DFT results

N12 predicts that LiSr2CuO4 (P4/mmm, #123) has a C33 of 186.4 GPa, a C44 of 47.49 GPa, an isotropic Poisson ratio (VRH) of 0.266, a longitudinal sound velocity v_l (polycrystalline) of 5.976 km/s, a transverse sound velocity v_t of the polycrystalline aggregate of 3.376 km/s and a Debye characteristic temperature from elastic data of 476.4 K.

DFT-r2SCAN predicts that Ru4Ni5 (I4/mmm, #139) has a C33 of 410.5 GPa, a C44 of 157.3 GPa, an isotropic Poisson ratio (VRH) of 0.300, a longitudinal sound velocity v_l (polycrystalline) of 6.301 km/s, a transverse sound velocity v_t of the polycrystalline aggregate of 3.366 km/s and a Debye characteristic temperature from elastic data of 490.0 K.

DFT-PBEsol predicts that MgLi2SiTe4 (I-42m, #121) has a C33 of 33.50 GPa, a C44 of 9.99 GPa, a median optical transition energy of 4.660 eV, an isotropic Poisson ratio (VRH) of 0.348, a longitudinal sound velocity v_l (polycrystalline) of 3.222 km/s and a transverse sound velocity v_t of the polycrystalline aggregate of 1.554 km/s.

rVV10 gives NbSn3SSe7 (P3m1, #156) a C33 of 38.11 GPa, a C44 of 10.02 GPa and an isotropic Poisson ratio (VRH) of 0.273.

BEEF-vdW gives CsRhS2 (R3m) a C33 of 98.07 GPa, a C44 of 26.69 GPa, an isotropic Poisson ratio (VRH) of 0.264, a longitudinal sound velocity v_l (polycrystalline) of 4.382 km/s, a transverse sound velocity v_t of the polycrystalline aggregate of 2.480 km/s and a Debye characteristic temperature from elastic data of 287.5 K.

DFT-r2SCAN predicts that Nb3In (P4/mmm, #123) has a C33 of 193.0 GPa, a C44 of 66.37 GPa, an isotropic Poisson ratio (VRH) of 0.321, a longitudinal sound velocity v_l (polycrystalline) of 5.157 km/s, a transverse sound velocity v_t of the polycrystalline aggregate of 2.646 km/s and a Debye characteristic temperature from elastic data of 331.5 K.

DFT-r2SCAN gives BeZn3Se4 (I-42m, #121) a C33 of 99.90 GPa, a C44 of 47.75 GPa, an isotropic Poisson ratio (VRH) of 0.281, a longitudinal sound velocity v_l (polycrystalline) of 4.786 km/s, a transverse sound velocity v_t of the polycrystalline aggregate of 2.641 km/s and a Debye characteristic temperature from elastic data of 317.1 K.

DFT-HSE06 gives CdAl2Te4 (P-42m) a C33 of 43.64 GPa, a C44 of 20.17 GPa, an isotropic Poisson ratio (VRH) of 0.274, a longitudinal sound velocity v_l (polycrystalline) of 3.373 km/s, a transverse sound velocity v_t of the polycrystalline aggregate of 1.882 km/s and a Debye characteristic temperature from elastic data of 194.8 K.

DFT-HSE06 predicts that Sc4InSnC2 (P-6m2) has a C33 of 217.7 GPa, a C44 of 59.95 GPa, an isotropic Poisson ratio (VRH) of 0.210, a longitudinal sound velocity v_l (polycrystalline) of 6.202 km/s, a transverse sound velocity v_t of the polycrystalline aggregate of 3.757 km/s and a Debye characteristic temperature from elastic data of 468.8 K.

DFT-r2SCAN gives InGaN2 (P3m1) a C33 of 320.9 GPa, a C44 of 60.29 GPa, an isotropic Poisson ratio (VRH) of 0.301, a Vickers hardness (empirical model) of 11.07 GPa, a longitudinal sound velocity v_l (polycrystalline) of 6.283 km/s and a transverse sound velocity v_t of the polycrystalline aggregate of 3.350 km/s.

DFT-PBEsol gives Ti4C3 (R-3m) a C33 of 338.6 GPa, a C44 of 66.20 GPa, an isotropic Poisson ratio (VRH) of 0.249, a longitudinal sound velocity v_l (polycrystalline) of 8.324 km/s, a transverse sound velocity v_t of the polycrystalline aggregate of 4.810 km/s and a Debye characteristic temperature from elastic data of 709.6 K.

DFT-HSE06 predicts that lead metatantalate (PbTa2O6) (P4/mmm, #123) has a C33 of 404.8 GPa, a C44 of 63.94 GPa, an isotropic Poisson ratio (VRH) of 0.308, a longitudinal sound velocity v_l (polycrystalline) of 6.336 km/s, a transverse sound velocity v_t of the polycrystalline aggregate of 3.340 km/s and a Debye characteristic temperature from elastic data of 463.6 K.

r2SCAN+D3(BJ) gives TiWS2Se2 (P-3m1) (on the lattice of NbWS2Se2) a C33 of 50.50 GPa, a C44 of 10.48 GPa and an isotropic Poisson ratio (VRH) of 0.253.

PBE0+SOC gives Li2SiWO6 (R3, #146) a C33 of 134.3 GPa, a C44 of 20.51 GPa, an isotropic Poisson ratio (VRH) of 0.300, a longitudinal sound velocity v_l (polycrystalline) of 5.593 km/s, a transverse sound velocity v_t of the polycrystalline aggregate of 2.987 km/s and a Debye characteristic temperature from elastic data of 465.8 K.

DFT-r2SCAN gives TaIr3Al2 (P4/mmm, #123) (at 5 GPa) a C33 of 462.1 GPa, a C44 of 172.7 GPa, an isotropic Poisson ratio (VRH) of 0.272, a longitudinal sound velocity v_l (polycrystalline) of 5.568 km/s, a transverse sound velocity v_t of the polycrystalline aggregate of 3.117 km/s and a Debye characteristic temperature from elastic data of 429.1 K.

WC gives CsHBr2 (I4/mcm, #140) a C33 of 16.95 GPa, a C44 of 5.26 GPa, an isotropic Poisson ratio (VRH) of 0.304, a longitudinal sound velocity v_l (polycrystalline) of 2.297 km/s, a transverse sound velocity v_t of the polycrystalline aggregate of 1.218 km/s and a Debye characteristic temperature from elastic data of 126.1 K.